Computed values

Formula  Symmetry  Method  Result  experimental value
La4SiO8  Pnma  r2SCAN  electron mass (along c) 2.7 m_e; electron mass (along b) 7.2 m_e; electron mass (along a) 20 m_e  -
monoclinic CsGaTe2  C2/c  r²SCAN+rVV10  electron mass (at 4° from a) 0.32 m_e; electron mass (along b) 0.33 m_e; electron mass (at 4° from the normal to the ab plane) 2.6 m_e  -
monoclinic SiH3I  P21/c  r²SCAN+rVV10  electron mass (along b) 0.53 m_e; electron mass (at 25° from [101]) 0.71 m_e; electron mass (at 20° from [10−1]) 2.0 m_e  -
trigonal AgMgAlCl6  P-31c  r2SCAN  electron mass (in the ab plane) 0.40 m_e; electron mass (along c) 0.37 m_e  -
trigonal YbMgCdP2  P3m1  r2SCAN  electron mass (in the ab plane) 0.23 m_e; electron mass (along c) 1.5 m_e  -
K3Zn2NiF9  P-3m1  r²SCAN+U  electron mass (in the ab plane) 4.7 m_e  -
orthorhombic KNa2ZnF5  Immm  r2SCAN  electron mass (along a) 0.54 m_e; electron mass (along c) 0.54 m_e; electron mass (along b) 0.58 m_e  -
hexagonal Pm(OH)3  P63/m  r2SCAN  electron mass (in the ab plane) 0.63 m_e; electron mass (along c) 0.56 m_e  -
triclinic C10H11NO2  P-1  r²SCAN+rVV10  electron mass (at 6° from the normal to the bc plane) 2.0 m_e; electron mass (along b) 13 m_e  -
Ho2(CO3)(OH)4  P21/c  r²SCAN+rVV10  electron mass (at 20° from [101]) 0.84 m_e; electron mass (across that direction) 0.58 m_e  -
Co3V2O8  Cmc21  r²SCAN+U  electron mass (along a) 2.8 m_e; electron mass (along b) 6.2 m_e; electron mass (along c) 9.3 m_e  -
monoclinic MgCrO4  C2/m  r2SCAN  electron mass (along b) 3.6 m_e; electron mass (at 18° from the normal to the bc plane) 9.4 m_e; electron mass (at 18° from c) 13 m_e  -
tetragonal SrAl2Te4  I4/m  r²SCAN+rVV10  electron mass (in the ab plane) 0.48 m_e; electron mass (along c) 0.32 m_e  -
barbosalite (Fe3(PO4)2(OH)2)  -  r²SCAN+U  electron mass (along b) 12 m_e; electron mass (along a) 14 m_e  -
tetragonal CaMg30NiO32  P4/mmm  r²SCAN+U  electron mass (along c) 29 m_e  -
monoclinic Tb(CH3ON)2(HCO2)3  C2  r2SCAN  electron mass (along b) 3.3 m_e; electron mass (along c) 16 m_e; electron mass (normal to the bc plane) 28 m_e  -
tetragonal CsRb(SeH)2  I4/m  r²SCAN+rVV10  electron mass (in the ab plane) 0.36 m_e; electron mass (along c) 0.63 m_e  -
Chevrel-phase ThMo6S8  -  r2SCAN  electron mass (in the ab plane) 1.8 m_e; electron mass (along c) 0.90 m_e  -
tetragonal Ba2Fe2O5  P4/mmm  r²SCAN+U  electron mass (in the ab plane) 0.95 m_e; electron mass (along c) 0.61 m_e  -
orthorhombic KCuPaSe3  Cmcm  r²SCAN+rVV10  electron mass (along a) 2.9 m_e; electron mass (along b) 9.5 m_e; electron mass (along c) 10 m_e  -
BeGeN2  I-42d  r2SCAN  electron mass (in the ab plane) 0.42 m_e; electron mass (along c) 0.32 m_e  -
tetragonal Rb2KNiF6  I4/mmm  r²SCAN+U  electron mass (in the ab plane) 7.8 m_e; electron mass (along c) 2.3 m_e  -
α-SnS  -  r²SCAN+rVV10  electron mass (along b) 0.18 m_e; electron mass (along c) 0.23 m_e; electron mass (along a) 0.55 m_e  electron mass = 0.45 m_e (orthorhombic, density-of-states)
tetragonal In2SbP  I-42d  r²SCAN+rVV10  electron mass (in the ab plane) 0.047 m_e; electron mass (along c) 0.042 m_e  -